Calculated properties

According to DFT (r2SCAN), PdPtGe4 (space group Pnc2) has an interband ε2 averaged over 800–2500 nm of 32.

According to DFT (r2SCAN), ScMg2Sn (space group P4/mmm) has an interband ε2 averaged over 800–2500 nm of 20.

At the DFT (r2SCAN) level, Sc2RhIr (space group P4/mmm) shows an interband ε2 averaged over 800–2500 nm of 54.

According to DFT (r2SCAN), Pt4AgZn5 (space group P4/mmm) has an interband ε2 averaged over 800–2500 nm of 22.

According to DFT (r2SCAN), ZrRu2 (space group Fd-3m) has an interband ε2 averaged over 800–2500 nm of 84.

At the DFT (r2SCAN) level, Pt6Cu5B (space group Immm) shows an interband ε2 averaged over 800–2500 nm of 39.

At the DFT (r2SCAN) level, CaLaSn (space group P4/nmm) shows an interband ε2 averaged over 800–2500 nm of 12.

According to DFT (r2SCAN), LaMg2Sn (space group P4/mmm) has an interband ε2 averaged over 800–2500 nm of 23.

At the DFT (r2SCAN) level, Zr5In2C3 (space group R-3m) shows an interband ε2 averaged over 800–2500 nm of 22.

At the DFT (r2SCAN) level, Ag2Au2Zn (space group C2/c) shows an interband ε2 averaged over 800–2500 nm of 40.

According to DFT (r2SCAN), ScMg2CBi (space group P4/mmm) has an interband ε2 averaged over 800–2500 nm of 9.0.

According to DFT (r2SCAN), Sc2Pd5Pt (space group Pbam) has an interband ε2 averaged over 800–2500 nm of 12.

At the DFT (r2SCAN) level, LaPtAs (space group P63/mmc) shows an interband ε2 averaged over 800–2500 nm of 16.

At the DFT (r2SCAN) level, La4GaSiN (space group Cmcm) shows an interband ε2 averaged over 800–2500 nm of 25.

At the DFT (r2SCAN) level, SrRuSn2 (space group P21/m) shows an interband ε2 averaged over 800–2500 nm of 24.

At the r2SCAN+rVV10 level, TiTaTe4 (space group C2/m) shows an interband ε2 averaged over 800–2500 nm of 17.